Q: What does DFT-r2SCAN give for Li2Zr2Rh2TlBi [I-42d]?
A: The B0 is 123 GPa.

Task: estimate the r²SCAN+rVV10 result for Ag2NOF7 [P1].
Answer: B0 30 GPa